Calculated properties

[DFT (r2SCAN)] zincblende SiSn, V_Si⁰ center, 32-atom supercell (remark: doubtful: the moment doesn't fit the electron count, so bands are partly filled on this k-mesh): net magnetic moment of the simulation cell (spin only) = 0.667 μB, largest local magnetic moment (spin contribution) = 0.064 μB
[r2SCAN+D3(BJ)] Ga₄Se₃S (space group P3m1), As_S center, 1 of 4 replaced (remark: doubtful): net magnetic moment of the simulation cell (spin only) = 0.222 μB, largest local magnetic moment (spin contribution) = 0.031 μB
[DFT-LDA] KLi2PS4 (space group I-42m), neutral S-on-P antisite, 32-atom cell (remark: doubtful): net magnetic moment of the simulation cell (spin only) = 0.000 μB, largest local magnetic moment (spin contribution) = 0.000 μB
[DFT-LDA] low kalsilite (KAlSiO₄), N_O center (2-fold site), 12.5% N substitution: net magnetic moment of the simulation cell (spin only) = 1 μB, largest local magnetic moment (spin contribution) = 0.649 μB
[DFT (r2SCAN)] tetragonal LaVO4 (space group I41/amd), N substituting for O, 4.17% N: net magnetic moment of the simulation cell (spin only) = 1 μB, largest local magnetic moment (spin contribution) = 0.564 μB
[DFT (PBE)] K₃ZnH₅ (space group I4/mcm), V_Zn⁰ center, 36-atom supercell: net magnetic moment of the simulation cell (spin only) = 2 μB, largest local magnetic moment (spin contribution) = 0.211 μB
[mBJ] hexagonal LiO, Liᵢ⁰ center, 32-atom supercell: net magnetic moment of the simulation cell (spin only) = 1 μB, largest local magnetic moment (spin contribution) = 0.480 μB
[DFT (PBEsol)] HfZrGe2O8 (space group I-4), neutral Ge vacancy (site 1 of 2), 24-atom cell: net magnetic moment of the simulation cell (spin only) = 4 μB, largest local magnetic moment (spin contribution) = 0.633 μB
[DFT (PBE)] Ba₂LaNbO₆ (space group C2/m), F_O center (4-fold site), 8.33% F substitution (remark: doubtful): net magnetic moment of the simulation cell (spin only) = 0.352 μB, largest local magnetic moment (spin contribution) = 0.140 μB
[DFT-LDA] PbZnS₂ (space group R-3m), Bi_Pb center, biaxially strained by -4.5% in the ordered crystal's own (0001) plane, 1 out of 8 (remark: doubtful): net magnetic moment of the simulation cell (spin only) = 0.000 μB, largest local magnetic moment (spin contribution) = 0.000 μB
[mBJ] SnGeO₄ (space group Pmn2₁), V_Sn⁰ center, 24-atom supercell: net magnetic moment of the simulation cell (spin only) = 4 μB, largest local magnetic moment (spin contribution) = 0.782 μB
[rVV10] graphite (C) (space group P63/mmc), B substituting for C (site 1 of 2), under +3% of biaxial strain in the (0001) plane, 1 in 48 (remark: doubtful): net magnetic moment of the simulation cell (spin only) = 0.241 μB, largest local magnetic moment (spin contribution) = 0.009 μB
[BLYP] In₅GaN₆ (space group P31m), Hg_In center (site 2 of 2), 1 of 15 replaced (remark: doubtful): net magnetic moment of the simulation cell (spin only) = 0.000 μB, largest local magnetic moment (spin contribution) = 0.000 μB
[DFT (PBEsol)] YScAl₄N₆ (space group Cm), V_Al⁰ center (site 2 of 2), 36-atom supercell: net magnetic moment of the simulation cell (spin only) = 3 μB, largest local magnetic moment (spin contribution) = 0.456 μB
[DFT-LDA] Sc₂AlN₃ (space group P2/m), C_N center (site 2 of 4), 16.7% C substitution (remark: doubtful): net magnetic moment of the simulation cell (spin only) = 0.000 μB, largest local magnetic moment (spin contribution) = 0.000 μB
[DFT (PBE)] NiN₂O₆ (space group Pa-3), P_N center, 1 of 8 replaced: net magnetic moment of the simulation cell (spin only) = 8.003 μB, largest local magnetic moment (spin contribution) = 1.593 μB
[DFT-LDA] CdI2-type MgBr₂ (space group P-3m1), S_Br center, (0001)-oriented, in-plane biaxial strain of -0.5%, 1 of 18 sites doped: net magnetic moment of the simulation cell (spin only) = 0.999 μB, largest local magnetic moment (spin contribution) = 0.414 μB
[DFT (PBEsol)] SiO₂ (space group C2), V_Si⁰ center (site 1 of 3), 24-atom supercell: net magnetic moment of the simulation cell (spin only) = 4.001 μB
[DFT (PBEsol)] rhombohedral alite (Ca₃SiO₅), V_Ca⁰ center (site 1 of 3), 27-atom supercell: net magnetic moment of the simulation cell (spin only) = 2 μB, largest local magnetic moment (spin contribution) = 0.506 μB
[DFT (PBEsol)] LaAlH₆ (space group R-3m), V_La⁰ center, 64-atom supercell (remark: doubtful: the moment doesn't fit the electron count, so bands are partly filled on this k-mesh): net magnetic moment of the simulation cell (spin only) = 1.507 μB, largest local magnetic moment (spin contribution) = 0.025 μB
[rev-vdW-DF2] TiSn₂S₄Se₂ (space group P3m1), Al_Sn center (next to 3 S and 3 Se), 12.5% Al substitution (remark: doubtful): net magnetic moment of the simulation cell (spin only) = 0.148 μB, largest local magnetic moment (spin contribution) = 0.021 μB
[rev-vdW-DF2+U] MoCrS₄ (space group P-6m2), V_S⁰ center (next to 3 Cr), 24-atom supercell: net magnetic moment of the simulation cell (spin only) = 10.01 μB, largest local magnetic moment (spin contribution) = 3.035 μB
[DFT-LDA] CsI₃ (space group Pnma), Te_I center (4-fold site), 8.33% Te substitution: net magnetic moment of the simulation cell (spin only) = 0.999 μB, largest local magnetic moment (spin contribution) = 0.203 μB
[DFT-LDA] GeSi2O6 (space group C2), H substituting for O (site 2 of 3), 16.7% H: net magnetic moment of the simulation cell (spin only) = 1 μB, largest local magnetic moment (spin contribution) = 0.208 μB